At the optB86b-vdW level, Br1 Nb1 Se1 (space group P63mc) shows a calculated monolayer Eg,dir − Eg of 0.22 eV, a monolayer ionization potential of 4.78 eV, a vacuum level offset ΔE_vac between the two sides of an isolated layer of 1.57 eV, a calculated Eg(monolayer) − Eg(bulk) of 0.39 eV and a total magnetic moment per area of an isolated single layer of 0 μB per nm². At the PBEsol, at 300 K with vibrations level, AcPd5P3 (space group Cmcm) shows a vibrationally corrected PBEsol equilibrium volume at 300 K of 16.97 Å³ per atom. At the r2SCAN meta-GGA level, cubic perovskite CsCaBr3 (space group Pm-3m) shows a magnetic moment of 0.00 μB/atom. At the a calculation of effective masses (r2SCAN on HSE06's structure, without spin-orbit coupling) level, Ge1 Pt1 S1 (space group Pca21) shows a mh* along the lightest direction of 0.31 mₑ, a largest principal effective mass of holes of 0.72 mₑ, a splitting between the top two valence bands at the VBM of 0.52 eV, a minimum interband spacing to the next-higher band over near-edge electron states of 0.34 eV, a minimum energy spacing between the highest and second-highest valence bands near the band edge of 0.00 eV and a r2SCAN-calculated heaviest directional mass among electrons and holes of 0.72 mₑ. According to r2SCAN meta-GGA, Ta2MoH2 (space group Imm2) has a magnetic moment of 0.00 μB/atom. At the a learned potential, quasi-harmonic to first order, on a structure that the potential relaxed and DFT didn't level, Er1 Ga3 (space group Pm-3m) shows a linear thermal expansion coefficient αc at 300 K calculated with a machine learning interatomic potential of 16.3 ×10⁻⁶ K⁻¹. At the r2SCAN meta-GGA level, CsTlCl2 (space group Pm) shows a magnetic moment of 0.00 μB/atom. At the Boltzmann transport at a constant relaxation time (r2SCAN's bands fitted to HSE06's, with spin-orbit coupling) level, CuH (space group P63mc) shows an inertial (conductivity) effective mass at 600 K with 10²⁰ holes/cm³ of 0.47 mₑ, a Seebeck coefficient at 600 K and a hole concentration of 10²⁰ cm⁻³ in the constant relaxation time approximation of 253 uV/K, an n-type PF_best/PF_worst at 600 K and the optimal doping for the best axis of 9.6, a thermoelectric power factor (PF) anisotropy ratio, best/worst axis, with hole doping optimised for the best axis (T = 600 K) of 1.7, a Fermi surface complexity factor at 600 K for an electron concentration of 10²⁰ cm⁻³ of 3.5 and a Fermi surface complexity factor at 600 K for a hole concentration of 10²⁰ cm⁻³ of 6.3. At the HSE06 hybrid DFT level, ordered Cs0.5Rb0.25K0.25Cl (space group P4/mmm) shows a calculated minimum direct energy gap of 6.52 eV. At the HSE06 hybrid DFT level, Ca2 H6 Ir1 (space group Fm-3m) shows a maximum local moment m_max of 0.07 μB and a magnetization of 0.04 T. At the r2SCAN meta-GGA level, Hg1 In1 Lu1 (space group P63mc) shows a ΔEf of -0.47 eV atom⁻¹. At the r2SCAN, from the optical spectrum level, Au2 Ba1 Ga2 (space group I4/mmm) shows a Drude plasma frequency of 5.40 eV. According to derived from perturbation theory for the dielectric response (r2SCAN), Cl4 Li1 O1 Ta1 (space group C2/m) has a maximum refractive index n over all polarization directions of 2.05 and a maximum principal-axis Born charge Z* for Ta of 10.32 e. According to r2SCAN meta-GGA, Co1 Ga2 Li1 (space group Fm-3m) has an atomic volume of 12.2 Å³ per atom. According to HSE06 hybrid DFT, Hg3 O4 S1 (space group Cm) has a calculated minimum direct energy gap of 2.37 eV. According to r2SCAN+rVV10, K1 Li2 P2 Th1 (space group P-3m1) has an atomic volume of 26.9 Å³ per atom. At the DD-r2SCANH with spin-orbit coupling level, La1 P1 S4 (space group Pnnm) shows an excess of the smallest direct bandgap over the fundamental bandgap at the DD-r2SCANH level of 0.01 eV. At the HSE06 hybrid DFT level, maricite-type AgMgVO4 shows a calculated minimum direct energy gap of 3.92 eV. According to a calculation of effective masses (r2SCAN on HSE06's structure, without spin-orbit coupling), Al1 Na1 S2 (space group R-3m) has a mh* along the lightest direction of 0.82 mₑ, a largest principal effective mass of holes of 14.3 mₑ, a splitting between the top two valence bands at the VBM of 0.51 eV, a minimum vertical separation between the two lowest conduction bands near the CBM (r2SCAN) of 1.84 eV and a minimum energy spacing between the highest and second-highest valence bands near the band edge of 0.00 eV. According to r2SCAN+rVV10, Au1 F4 Li1 (space group I4/mcm) has a ΔEf of -1.88 eV atom⁻¹. At the HSE06+D3 level, Na2 S3 Sn2 (space group C2/m) shows a calculated minimum direct energy gap of 1.83 eV, a calculated band-gap energy (incl. SOC) of 1.47 eV, a theoretical density of 3.70 g/cm³ and an energy relative to competing phases of 86 meV/atom. According to an independent-particle absorption spectrum (r2SCAN+rVV10, shifted to HSE06's gap), K1 P3 Rb1 (space group Fmmm) has a theoretical maximum solar cell efficiency for a film 50 nm thick of 14.1 %, an optical birefringence at 589 nm of 1.553, a n at 589 nm of 3.08 and a calculated absorption onset offset E_onset − Eg of 0.37 eV. At the r2SCAN+rVV10 level, Ba2ZnH2 (space group I4/mmm) shows a photon-energy span of the optically clear window above the lowest-lying plasmon mode of 0.00 eV, a photon-energy span of the hyperbolic band of 0.12 eV, a chroma of 15, a CIELAB lightness of 50, a color coordinate a* of 15 and a color coordinate b* of -1. At the HSE06 hybrid DFT level, Cu1 Ga1 S2 (space group Pmc21) (no spin) shows a calculated minimum direct energy gap of 1.88 eV and a theoretical density of 4.33 g/cm³. In experiments on Cu1 Ga1 S2 (chalcopyrite, I-42d), the band gap is 2.43 eV (300 K) and the density is 4.38 g/cm³ (298 K).